Formula & Space group & System & Functional & Ionization potential (IP) [eV] \\
\hline
MgIn$_{2}$HfO$_{6}$ & P-3m1, No. 164 & (11-20)-oriented surface, 3.5 Å film & HSE06@PBE & 7.33 \\